Relaxed structures from a DFT study of the reaction Ni(CH2CHCH2)2* → Ni(CH2CHCH2)(CH2CCH2)* + H* on Ni-terminated δ-Ni2Si(100) (axes b < a < c) precovered with 4.8 I per nm²

They can include metastable forms and reference structures, such as a clean host or a free molecule. Learned potentials proposed many of the starting structures, and made any amorphous part.

A slab (I5Ni48Si24), relaxed in rev-vdW-DF2 with the first 32 atoms held:
77
Lattice="10.2355 0 0 -0.551 10.2207 0 0 0 25" pbc="T T F"
Ni 0.311 1.679 6
Ni 7.85 4.234 6
Ni 5.154 6.789 6
Ni 2.457 9.344 6
Ni 4.737 0.949 6.646
Ni 2.041 3.504 6.646
Ni 9.58 6.059 6.646
Ni 6.883 8.614 6.646
Si 9.008 0.055 6.872
Si 6.311 2.61 6.872
Si 3.615 5.165 6.872
Si 0.918 7.72 6.872
Si 2.542 1.332 7.232
Si -0.155 3.887 7.232
Si 7.384 6.443 7.232
Si 4.687 8.998 7.232
Ni 8.507 2.226 7.459
Ni 5.81 4.782 7.459
Ni 3.114 7.337 7.459
Ni 0.417 9.892 7.459
Ni 6.777 0.401 8.104
Ni 4.081 2.956 8.104
Ni 1.384 5.511 8.104
Ni 8.923 8.067 8.104
Ni 0.762 2.154 8.508
Ni 8.3 4.709 8.508
Ni 5.604 7.264 8.508
Ni 2.907 9.819 8.508
Ni 9.268 0.329 9.154
Ni 6.571 2.884 9.154
Ni 3.874 5.439 9.154
Ni 1.178 7.994 9.154
Si 7.127 8.876 9.247
Si 4.994 1.229 9.326
Si 2.306 3.779 9.325
Si 9.843 6.335 9.306
Si 8.758 2.484 9.733
Si 0.664 10.15 9.725
Si 6.055 5.02 9.778
Si 3.329 7.592 9.783
Ni 2.792 1.595 9.912
Ni 0.089 4.149 9.893
Ni 7.634 6.687 9.873
Ni 4.917 9.26 9.906
Ni 7.204 0.914 10.581
Ni 4.545 3.416 10.623
Ni 1.766 5.96 10.604
Ni 9.421 8.509 10.62
Ni 0.364 1.71 10.971
Ni 7.852 4.145 11.111
Ni 5.152 6.765 11.075
Ni 2.381 9.409 11.107
Ni 6.843 8.539 11.441
Ni 9.533 6.057 11.537
Ni 4.727 0.951 11.579
Ni 2.021 3.495 11.557
Si 8.38 10.187 11.808
Si 3.57 5.137 12.02
Si 6.309 2.49 12.149
Si 7.302 6.355 12.132
Si 0.835 7.723 12.108
Si 2.564 1.313 12.213
Si 10.02 3.861 12.156
Ni 3.049 7.321 12.242
Si 4.605 8.973 12.182
Ni 5.777 4.722 12.441
Ni 8.589 2.104 12.49
Ni 0.313 9.962 12.494
Ni 6.758 0.227 12.926
Ni 4.003 2.921 13.098
Ni 1.255 5.428 13.054
Ni 8.674 7.992 13.053
I 10.002 1.064 14.461
I 6.657 8.72 14.717
I 6.087 3.782 14.808
I 2.344 3.871 14.797
I -0.342 6.542 14.789
